Computed values

DFT (PBE) run on corundum-type In2O3 (R-3c), (0001) surface, 9.7 Å film finished: valence band maximum below the vacuum level = 6.64 eV; vs experiment: In2O3 (Ia-3): ionisation energy = 8.15 eV